gas-phase reaction ZnMe(vinyl) → ZnHMe + C2H2
functional: ωB97M-V//PBE0-D3(BJ)
remark: not checked against measurements
reaction enthalpy ΔHr at T = 298 K: 159.3 kJ mol⁻¹
free energy change ΔG for the reaction at 298 K, 1 bar: 124 kJ mol⁻¹
free energy change ΔG for the reaction at 500 K, 1 bar: 98 kJ mol⁻¹
free energy change ΔG for the reaction at 700 K, 1 bar: 71 kJ mol⁻¹

the gas-phase protolysis Al(C2H5)3 + CH3OH → Al(C2H5)2(CH3O) + C2H6
functional: r²SCAN-D4//ωB97X-D3(BJ)
enthalpy change of the reaction at 298 K: -157.4 kJ mol⁻¹

gas-phase reaction Ru(PF3)5 → Ru(PF3)4 + PF3
functional: rev-vdW-DF2//PBE0-D3(BJ)
remark: the same calculation in ωB97M-V missed its lab check
reaction enthalpy ΔrH at T = 298 K: 152.1 kJ mol⁻¹

gas-phase reaction Ge(OiPr)4 → GeH(OiPr)3 + Me2CO
functional: r²SCAN-D4//PBE0-D3(BJ)
remark: not checked against measurements
reaction enthalpy ΔHr at T = 298 K: 99.2 kJ mol⁻¹

gas-phase reaction Y(MeCp)3 + HF → Y(MeCp)2F + MeCpH
functional: CCSD(T)//PBE0-D3(BJ)
remark: not checked against measurements
reaction enthalpy ΔHr at T = 298 K: -39.4 kJ mol⁻¹

vapor-phase conversion of Al(CH3)2Cl and Zn(C2H5)2 into Al(C2H5)(CH3)Cl and Zn(C2H5)(CH3) by exchange of ligands
functional: PW6B95-D3(BJ)//ωB97X-D3(BJ)
remark: not checked against measurements
enthalpy change of the reaction at 298 K: -3.6 kJ mol⁻¹

gas-phase reaction cyclo[CH2CHCHCH2CHCHCHCH] → cyclo[CH2CHCHCHCHCHCHCH] + H
functional: ωB97M(2)//PBE0-D3(BJ)
reaction enthalpy ΔrH at T = 298 K: 316.5 kJ mol⁻¹

the gas-phase protolysis ZnCl2 + HI → ZnClI + HCl
functional: CCSD(T)//ωB97X-D3(BJ)
enthalpy change of the reaction at 298 K: -22.8 kJ mol⁻¹

gas-phase abstraction Ir(EtCp)(chd) + CH3 → Ir(cyclo[C(CHCH3)CHCHCHCH])(chd) + CH4, chd: 1,3-cyclohexadiene
functional: PW6B95-D3(BJ)//ωB97X-D3(BJ)
remark: the same calculation in ωB97M-V missed its lab check on transition metals' reaction enthalpies
enthalpy change of the reaction at 298 K: -71.9 kJ mol⁻¹

addition reaction VOCl3 + N2H4 → V(NH2NH)(OH)Cl3 in the gas phase
functional: PBE0-D3(BJ)//ωB97X-D3(BJ)
remark: not checked against measurements
enthalpy change of the reaction at 298 K: 26.8 kJ mol⁻¹

vapor-phase conversion of GaF3 and BH3 into GaHF2 and BH2F by exchange of ligands
functional: PW6B95-D3(BJ)//ωB97X-D3(BJ)
remark: not checked against measurements
enthalpy change of the reaction at 298 K: -101.7 kJ mol⁻¹

the gas-phase ligand exchange TiF4 + BH3 → TiHF3 + BH2F
functional: PBE0-D3(BJ)//ωB97X-D3(BJ)
remark: not checked against measurements
enthalpy change of the reaction at 298 K: 47.2 kJ mol⁻¹

the gas-phase reaction Pd(acac)2 + H2 → PdH(acac) + Hacac, acac: acetylacetonato
functional: ωB97M(2)//PBE0-D3(BJ)
remark: not checked against measurements
reaction enthalpy ΔHr at T = 298 K: 158.7 kJ mol⁻¹

gas-phase reaction HfCl3(NEtMe) → HfHCl3 + MeN=CHMe
functional: PBE0-D3(BJ)
remark: not checked against measurements
reaction enthalpy ΔHr at T = 298 K: 219.0 kJ mol⁻¹
molar reaction entropy Δ_rS_m at 298 K and 1 bar: 165 J/(mol K)

gas-phase abstraction Ru(EtCp)2 + H → Ru(cyclo[C(CHCH3)CHCHCHCH])(EtCp) + H2
functional: PW6B95-D3(BJ)//ωB97X-D3(BJ)
remark: the same calculation in ωB97M-V missed its lab check on transition metals' reaction enthalpies
enthalpy change of the reaction at 298 K: -62.3 kJ mol⁻¹

gas-phase abstraction Ru(cymene)(tmm) + H → Ru(cyclo[C(C(CH3)2)CHCHC(CH3)CHCH])(tmm) + H2, cymene: p-cymene, tmm: trimethylenemethane
functional: PBE0-D3(BJ)//ωB97X-D3(BJ)
remark: the same calculation in ωB97M-V missed its lab check on transition metals' reaction enthalpies
enthalpy change of the reaction at 298 K: -68.3 kJ mol⁻¹

the gas-phase reaction Ru(MeCp)(dmpd) + NH3 → Ru(dmpd)(NH2) + MeCpH, dmpd: 2,4-dimethylpentadienyl
functional: PBE0-D3(BJ)
remark: not checked against measurements
reaction enthalpy ΔHr at T = 298 K: 233.9 kJ mol⁻¹
molar reaction entropy Δ_rS_m at 298 K and 1 bar: 46 J/(mol K)

the gas-phase reaction GeCl3(NEtMe) → GeCl3(NHMe) + C2H4
functional: r²SCAN-D4//PBE0-D3(BJ)
remark: not checked against measurements
reaction enthalpy ΔHr at T = 298 K: 83.9 kJ mol⁻¹

gas-phase reaction WOI2 → WOI + I
functional: RPBE//PBE0-D3(BJ)
remark: not checked against measurements
reaction enthalpy ΔrH at T = 298 K: 298.1 kJ mol⁻¹

the gas-phase reaction Rh(EtCp)(cod) + NH3 → Rh(NH2)(cod) + EtCpH, cod: 1,5-cyclooctadiene
functional: CCSD(T)//PBE0-D3(BJ)
remark: not checked against measurements
reaction enthalpy ΔHr at T = 298 K: 225.7 kJ mol⁻¹

gas-phase reaction F2 → 2 F
functional: optB88-vdW//PBE0-D3(BJ)
remark: not checked against measurements
reaction enthalpy ΔrH at T = 298 K: 206.1 kJ mol⁻¹

gas-phase reaction PH2(NiPr2) → PH + HNiPr2
functional: CCSD(T)//PBE0-D3(BJ)
remark: not checked against measurements
reaction enthalpy ΔHr at T = 298 K: 189.9 kJ mol⁻¹

gas-phase reaction ZrEt4 → ZrHEt3 + C2H4
functional: PBE0-D3(BJ)
remark: not checked against measurements
reaction enthalpy ΔHr at T = 298 K: 127.8 kJ mol⁻¹
molar reaction entropy Δ_rS_m at 298 K and 1 bar: 126 J/(mol K)

gas-phase reaction SbMe3 + NH3 → SbMe2(NH2) + CH4
functional: PBE0-D3(BJ)
remark: not checked against measurements
reaction enthalpy ΔHr at T = 298 K: -13.8 kJ mol⁻¹
molar reaction entropy Δ_rS_m at 298 K and 1 bar: 5 J/(mol K)